| Crystal | Space group | System | Theory | Remark | Electron work function [eV] |
|---|---|---|---|---|---|
| CoAg2Cu3 intermetallic | P-3m1, #164 | (10-10) surface, t_film = 4.6 Å | DFT-r2SCAN | - | 4.48 |
| ordered Zr0.5Ti0.5C(11-20) surface | R-3m, #166 | t_film = 8.0 Å | DFT-HSE06 | - | 3.75 |
| CrIr2Rh | I4/mmm | (100) surface, 3.8 Å film | DFT (LDA) | - | 5.03 |
| PdAu4Ag4 intermetallic | I4/mmm, #139 | (100) surface, t_film = 8.6 Å | r2SCAN+SOC | - | 4.64 |
| W2Ga2Al7 intermetallic | C2/m, #12 | (010) surface, t_film = 4.1 Å | DFT-HSE06 | - | 3.87 |
| LaGa3 intermetallic | C2/m, #12 | (100) surface, t_film = 10.9 Å | DFT-r2SCAN | - | 3.74 |
| CoNi2Se4 | C2/m | (010) surface, 3.6 Å film | DFT-PBEsol | - | 4.78 |
| RuPt4Pd intermetallic | P4/mmm, #123 | (110) surface, t_film = 5.8 Å | DFT-r2SCAN | - | 5.41 |
| YPd5Al2 | I4/mmm | (100) surface, 6.1 Å film | DFT-r2SCAN | doubtful | 4.15 |
| MoCr3Rh4 intermetallic | I4/mmm, #139 | (100) surface, t_film = 7.5 Å | DFT (LDA) | not the ground state; doubtful | 4.62 |
| Mg3Ni2In2 intermetallic | R-3m, #166 | (0001) surface, t_film = 13.9 Å | DFT (LDA) | - | 2.79 |
| Lu2PbCl2 | R-3m | sheet, 2 layers | r2SCAN+rVV10 | - | 3.36 |